Q: What does DFT-r2SCAN give for SrCu₂P₄ [I4/mmm]?
A: The intrinsic resistivity at 300 K is 67.1 μΩ·cm.